Simulation summary

Crystal	Space group	System	Theory	Remark	Result	measured
SnZnCu2O4	Pmm2, No. 25	substitutional magnesium impurity at the copper site (site 1 of 2), substitution level 1/8	HSE06+D3(BJ)	doubtful: the cells may differ in a second way, such as a distortion that only some of them made, so their differences needn't come from the stated change	DOS within ~0.4 eV of EF 0.001 states/eV per atom	-
Rh6SrSbAs3	P-6m2, No. 187	neutral strontium interstitial, 33-atom host supercell, chemical potentials taken from the elemental phases	SevenNet-l3i5 (machine-learned potential)	-	formation energy E_f 4.64 eV	-
GaAlIn4As4Sb2	C2/m, No. 12	-	HSE06	doubtful: it includes the strain energy of another functional's geometry	mixing energy relative to In2AlAs2Sb and In2GaAs2Sb in the P-3m1 structure 0.065 meV per atom	-
IrFe6V	P4/mmm, No. 123	-	PBEsol+DMFT	-	max. long-lived d moment (PM state) 2.154 μ_B; largest instantaneous d-shell moment m_inst 2.559 μ_B	-
Au2Nb	P6/mmm, No. 191	substitutional palladium impurity at the gold site, substitution level 1/18	HSE12s	-	DOS within ~0.4 eV of EF 0.260 states/eV per atom	-
AgSr2O2Br(11-20) surface	R-3m, No. 166	4.0 Å thick film	HSE06	-	E_surf 0.53 J m⁻²	-
Ge5Si3C2	Imm2	-	mBEEF	-	DOS within ~0.2 eV of EF 0.072 states/eV per atom	-
BaSrFe2Rh2P4	C222	-	r2SCAN	-	transverse wave speed cT in a polycrystalline solid 3.041 km s⁻¹; Debye temperature from elastic constants 382.1 K	-
AuInSn	F-43m	Ga substituting for In, 1 in 8	r2SCAN	-	a-axis length 6.606 Å; average distance from the dopant site to its 4 nearest neighbors 2.784 Å; relative change in mean atomic volume -1.177 %	-
VSr3N3	Cmcm, No. 63	neutral nitrogen interstitial, cell size N_atoms = 28	BLYP	doubtful: differences from other cells or methods may come from unequal k-meshes, smearings or other settings	largest atomic spin magnetic moment 0.327 μ_B	-
NiRhP(10-10) surface	P-62m, No. 189	10.2 Å thick film	PBEsol	-	DOS within ~0.2 eV of EF 0.664 states/eV per atom	-
AlGa3P3Sb	P3m1, No. 156	substitutional nickel impurity at the gallium site (site 2 of 6), substitution level 1/18	LDA	doubtful: it includes the strain energy of another functional's geometry	substitution energy 0.27 eV	-
MoMgN2	P63/mmc, No. 194	substitutional palladium impurity at the magnesium site, substitution level 1/8	r2SCAN	-	a-axis length 2.916 Å; lattice parameter c 10.62 Å; average distance from the dopant site to its 6 nearest neighbors 2.227 Å; relative change in mean atomic volume 1.428 %	-
CoMg4	C2/c, No. 15	-	HISS	-	total magnetic moment per atom 0.34 μ_B/atom	-
In2O3(001) surface	C2/m, No. 12	19.8 Å thick film	HSE06@PBE	-	IP 7.79 eV	In2O3 (Ia-3): ionisation energy = 8.15 eV
Pd2Co(001) surface	C2/m, No. 12	17.8 Å thick film	PBEsol	-	E_surf 1.63 J m⁻²	-